Compound	Space group	Theory	Computed band gap [eV]
ScTa4Ru5	P4/mmm, tetragonal	DFT (r2SCAN)	0.00